Within DFT-r2SCAN, LaMgTiN$_3$ in Fddd is found to have a V/N of 13 A^3/atom.
MgScZrN$_3$ in Imm2 was studied in DFT-r2SCAN, where its net magnetic moment μ equals 0.0 μB per atom.
Within r2SCAN+rVV10, the (001) Cu$_3$AlTe$_4$ surface in I-42m (another termination) is found to have a surface energy per unit area of 1.0 J/m2.
Within r2SCAN+rVV10, WAl$_2$As$_4$ in P1 is found to have a V/N of 21 A^3/atom.
Na$_4$Ba$_8$IBr$_3$O$_{24}$ in Pm-3m was studied in DFT-r2SCAN, where its G-modulus equals 55 GPa and its E-modulus equals 136 GPa.
the (210) Mn$_3$Ir$_2$Al surface in Fd-3m was studied in DFT-r2SCAN, where its surface energy per unit area equals 2.0 J/m2.
Within r2SCAN+rVV10, the (01-12) beta-tellurium trioxide surface is found to have a surface energy per unit area of 1.6 J/m2.
Within r2SCAN+rVV10, ZnAu3GaSe4 in P1 is found to have an enthalpy of formation of -0.3 eV per atom.